DFT results

Calculations on CaTiO3 (perovskite, 8 f.u. cell, 1 C in place of Ti) (stress-free, space group P1, pseudocubic axes a ≤ b ≤ c) with PBEsol (remark: not checked against measurements; includes local shifts around the defects) yield a site-averaged Ti polar displacement δ_a of 0.027 Å, an average polar displacement of Ti along b of 0.031 Å and an average c-axis polar displacement of titanium atoms of 0.077 Å.
With PBEsol (partly with r2SCAN force constants) + T-matrix, we obtain for chromium on the boron site in cubic boron nitride (BN) [F-43m, No. 216] (charge state +1, 2 unpaired electrons) (remark: not checked against measurements; the defect's scattering is probably a little low; a charged defect's resonance can depend on the cell's size; leaves out scattering by the defect's spin or reorientation; from a small supercell, whose images affect the defect strongly) a lowest-lying phonon scattering resonance frequency, phase-shift derived, sharp or broad of 6.8 THz.
Calculations on copper on the aluminum site in α-aluminium oxide (net magnetization 2 μB (q = 0), 1 μB (q = -1)) with DD-r2SCAN (remark: such barriers missed their lab check, and real ones can be far lower) yield a ΔE_b for hole capture, q = -1 (classical, from potential energy curves along the configuration coordinate) of 1.07 eV and a Marcus-theory energy barrier to hole capture, initial charge -1 of 0.84 eV.
Calculations on an oxygen vacancy defect in tetragonal stannous oxide (net magnetization 0 μB (q = +2), 1 μB (q = +1)) with HISS + one-dimensional multiphonon theory with HSE06 coupling (remark: one charge is never the lowest (negative U); such values missed their lab check badly, and real capture can be far faster) yield a direct MPE hole capture cross section at 300 K (initial charge +1) of 2.5e-16 cm².
With PBEsol on r2SCAN geometries, we obtain for an Rh atom inserted into amorphous CaMgSi2O6 (charge state 0, averaged over the lowest-energy site in each cell) (remark: not checked against measurements; a learned potential made the glass) an E_sol vs. bulk Rh of 3.34 eV and an incorporation energy relative to an isolated Rh atom of -3.33 eV.
With ωB97X-D3(BJ), we obtain for an intermediate of the gas-phase addition OsO4 + BCl3 → OsO3(BCl2O)Cl (singlet, with both the old and the new bonds) a relative entropy at 298 K and 1 bar (vs. separated reactants) of -147.0 J/(mol K) and a Hirshfeld partial charge summed over the first reactant's atoms of 0.24 e.
With r²SCAN, we obtain for an O atom (bonded to 2 Ga and 1 Zn; 3.12 Å from the defect) at interstitial H (charge +1; as a hydroxyl; nearest metals Ga at 2.4 Å, In at 2.8 Å, Ga at 2.8 Å, Ga at 3.0 Å and In at 3.1 Å) in amorphous In-Ga-Zn-O (In:Ga:Zn = 1:4:1) (remark: not checked against measurements; a learned potential made the glass; without the cell's charged background, about 0.2 eV higher per unit of positive charge; with the core hole its sign may differ) an O 1s binding energy shift in the initial-state approximation, relative to the O mean in the pristine film of 0.50 eV and a change in the atom's initial-state O 1s binding energy on introducing the defect of 0.17 eV.
With r²SCAN, we obtain for SiGe (F-43m) at a substitutional Zn doping level of 3.7×10²⁰ cm⁻³ (Ge-site dopant fraction x = 1.56%) (ordered alloy, periodically repeated neutral dopants, lattice constants fixed at the undoped r2SCAN values, no SOC) (remark: not checked against measurements) a doping-induced shift of the lowest VBM-derived level of -0.392 eV, a lowest-sublevel spectral weight of the split valence band edge E_v of 18 %, a doping-induced shift of the second-lowest sublevel of the split valence band edge of 0.173 eV and a spectral weight of the second-lowest sublevel of the split valence band edge of 81 %.
Calculations on an ordered monolayer of the thiol C6H6S (R-SH → RS* + ½ H2, R = phenyl) on bare CoSi2(111), ending in a Si-Co-Si trilayer (4.1 molecules per nm², 2 per cell) with optB88-vdW on rev-vdW-DF2 geometries (remark: not checked against measurements) yield a ΔE_rxn per molecule (vs uncoated surface + gas, negative if favourable) of -1.53 eV.
Calculations on an In atom (bonded to 6 O; 3.46 Å from the defect) at an O vacancy holding one H (charge +1; as H on metal; the missing O was bonded to 4 In; nearest metals In at 2.0 Å, In at 2.3 Å, In at 2.5 Å, In at 2.9 Å and Zn at 3.4 Å) in amorphous In-Zn-O with In:Zn = 5:1 with r²SCAN (remark: such values missed their lab check, which had only other elements; a learned potential made the glass) yield an indium-115 quadrupolar coupling C_Q of -135 MHz and an asymmetry parameter η of the electric field gradient tensor of 0.70.
Calculations on one triplet O2 molecule in a-Na2Si2O5 (most favorable site in one cell, center to nearest glass atom 2.8 Å before insertion, shortest contact after insertion 2.62 Å for O–Na) with r2SCAN on r2SCAN+rVV10 geometries (remark: not checked against measurements; a learned potential made the glass; the search can miss sites where the gas takes an electron or reacts) yield a gas insertion energy E_ins (w.r.t. the free gas, negative for binding) of 0.00 eV.
With harmonic transition-state theory on RPBE//rev-vdW-DF2, we obtain for the reaction Si3H8* → SiH3SiH2SiH2* + H* on Si-terminated Mo3Si(110) precovered with 14.8 F per nm² (1.35 nm² cell) (remark: the layer has a lower arrangement that the search missed; the surface itself rearranges; counts from the reactant's rearranged layer; the top may be too high, as its layer is in a higher form than the reactant's; may include a further rebuilding of the surface; any barrier to entering the layer is left out) a log10 of the probability of reaction per impinging gas molecule at 300 °C, provided the layer does not block it of -19.6.
With r²SCAN, we obtain for an O atom (neighbours Ga at 1.81 Å (which has 4 O), Zn at 1.99 Å (4 O), In at 2.17 Å (5 O); 2.47 Å from the defect) at an O vacancy (charge +2; the missing O was bonded to 2 In, 1 Ga and 1 Zn; nearest metals Zn at 2.3 Å, In at 2.5 Å, In at 2.7 Å, Ga at 2.9 Å and In at 3.1 Å) in amorphous In-Ga-Zn-O (In:Ga:Zn = 3:1:1) (remark: such values missed their lab check; a learned potential made the glass) a ¹⁷O QCC (C_Q) of -4.02 MHz and an asymmetry parameter η of the electric field gradient tensor of 0.73.
Calculations on the gas-phase protolysis BCl3 + CH3C(O)OH → BCl2OC(CH3)(O) + HCl with r2SCAN-D4//ωB97X-D3(BJ) (remark: the same calculation in ωB97M-V missed its lab check on activation energies; the saddle lies below the separated products) yield an activation enthalpy at 298 K relative to the separated reactants on the singlet surface of -31.2 kJ mol⁻¹.
With PBEsol ΔSCF on r2SCAN+rVV10 geometries, we obtain for a C atom (in C5H5; bonded to 2 C, and to Si of the surface) of reacted MgCp2 (turned into C10H10ClMg (with Cl from the slab, on Cl and Si)) on Si0.5Ge0.5(100)-(2×1), with one Cl on each dimer atom (coverage 0.82 per nm²) (remark: its lab check passed, but had no case like this; one random arrangement of the alloy; other products may be lower; less sure, as electrons probably drifted into a level that the hole pulls down) a binding energy E_b of the carbon 1s level with respect to the vacuum level of the surface without adsorbates (calibrated to one measured line) of 289.35 eV.
Calculations on the reaction O-AlMe(OiPr)* + H2O → O-Al(OH)(OiPr)* + CH4 (co-reactant's ligand exchange; following O-H* + AlMe2(OiPr) → O-AlMe(OiPr)* + CH4; the grafted Al is bonded to two O and one OH of the surface) on (001) surface of monoclinic ZrO2, hydroxylated with 7.5 bridging OH per nm² (cell area 1.07 nm²) with transition-state theory on r2SCAN+rVV10 (remark: this method missed its lab check on barriers) yield a log10 surface reaction rate constant (s⁻¹, from the adsorbed state, 400 °C) of 6.6.
With DD-PBE0 on HSE06 geometries, we obtain for the calcium-titanium pair (Ca_Al–Ti_Al) in aluminum nitride (AlN) (charge -1, spin 1/2, about Cs symmetry, nucleus: Al with 4 N at 1.84 to 1.90 Å, 3.16 Å from the atom with the most spin, mean of 2 alike) (remark: the isotropic part lacks core polarization) an a_iso(²⁷Al) of 9.56 MHz and a ²⁷Al anisotropic hyperfine constant b (A∥ = a + 2b) of 0.98 MHz.
With PBEsol ΔSCF on HSE06 geometries, we obtain for an O atom (bonded to 1 Al at 1.78 Å and 2 Ga at 1.85 to 2.26 Å; 2.3 Å from the defect's centre; 0.2 Å into the amorphous Al2O3 from the interface) at a Ga dangling bond (backed by two As and one O) (charge -1; 0.2 Å into the GaAs from the interface) in a stack of Al2O3 on Ga-terminated GaAs(001) (remark: atoms' shifts narrowly missed their lab check; one small model of the interface; includes a wider rearrangement of the stack) an O 1s CLS vs. mean BE inside defect-free a-Al2O3 of -1.78 eV, a ΔE_init(O 1s) relative to the mean binding energy inside defect-free a-Al2O3 of -0.47 eV and a total minus initial-state O 1s BE shift, both measured from the mean line inside the amorphous Al2O3 with the defect absent of -1.31 eV.
With PBEsol, we obtain for interstitial C in a stack of amorphous Al2O3 between Ru(0001) electrodes (1.1 Å from the electrode's outer plane at interface 1, 10.5×10¹³ per cm²) (remark: one site in one model; only its sign was checked against measurements) a ΔSBH for electrons (positive = increase in effective work function) of 0.04 eV.
Calculations on the arsenic–vacancy pair (As_Ge–Vac_Ge) in germanium (Ge) (net magnetization 1 μB (q = 0), 0 μB (q = -1)) with HSE06 (remark: the spin is unsure; depends on the cell's size) yield a charge-state transition level (0/-1) referenced to the VBM of 0.17 eV and a charge-state transition level (0/-1) under the CBM of 0.63 eV.
Calculations on a Ga atom (bonded to 4 O; 3.84 Å from the defect) at interstitial H (charge +1; as a hydroxyl; nearest metals Zn at 2.5 Å, Zn at 2.6 Å, Zn at 2.6 Å, Zn at 2.7 Å and Zn at 2.7 Å) in amorphous Ga-Zn oxide (Ga:Zn = 1:5) with HSE06 on r2SCAN geometries (remark: such values missed their lab check; a learned potential made the glass; includes a lasting rearrangement of the glass) yield a ⁷¹Ga QCC (C_Q) of 13.5 MHz.
Calculations on an added Ta atom in WSi2 [I4/mmm] (having taken the site of one W, which it pushed off) with r²SCAN yield a magnetic moment on the Ta atom of 0 μ_B, a relaxation volume ΔV_rel of 30.9 Å3, a minimum Ta-Si distance of 2.49 Å and a minimum Ta-W distance of 3.22 Å.
Calculations on an ordered monolayer of the thiol C6HF5S (R-SH → RS* + H*, R = pentafluorophenyl, H* on a surface anion) on clean (001) surface of monoclinic HfO2 (3.79 molecules/nm², 2 per cell) with rev-vdW-DF2 (remark: this kind of calculation missed its lab check; such changes were mostly too negative; the surface may rebuild to a lower form) yield a work function change upon coating (vacuum level shift, no band bending) of 0.51 eV.
With r²SCAN, we obtain for an O atom (bonded to 4 In; 2.60 Å from the defect) at an O vacancy holding one H (charge +1; as H on metal; the missing O was bonded to 4 In; nearest metals In at 2.0 Å, In at 2.1 Å, In at 2.2 Å, In at 2.9 Å and In at 3.5 Å) in amorphous In2O3 (remark: not checked against measurements; a learned potential made the glass; without the cell's charged background, about 0.2 eV higher per unit of positive charge; with the core hole its sign may differ) an O 1s binding energy shift in the initial-state approximation, relative to the O mean in the pristine film of 0.47 eV and a change in the atom's initial-state O 1s binding energy on introducing the defect of 0.19 eV.